Formula  System  Functional  Remark  Number of s electrons gained within the atom's sphere on introducing the defect
amorphous InGaZnO4 (cooled at 3 K/ps)  In atom (with a share of the trapped electrons; neighbours O at 2.15, 2.21, 2.22, 2.28 and 2.59 Å; nearest metal In at 2.96 Å; 1.9 Å from the defect) at an O vacancy (charge 0; the missing O was bonded to 2 In and 1 Zn; nearest metals In at 1.8 Å, In at 1.9 Å, Zn at 2.0 Å, Ga at 3.0 Å and Zn at 3.4 Å)  DFT (r2SCAN)  a learned potential made the glass  0.08